Computed values

4H-SiC (P63mc), Pt on C's site, 4H polytype, quasi-cubic (k) C site, neutral, 1e20 defects/cm³, 300 K, relaxation-time approximation by PBEsol (partly with r2SCAN force constants) + T-matrix and Boltzmann transport (remark: the same calculation in r2SCAN missed its lab check; from a small supercell, whose images affect the defect strongly) → phonon frequency at 50% thermal conductivity accumulation 5.2 THz, MFP below which phonons contribute 50% of the lattice thermal conductivity 80 nm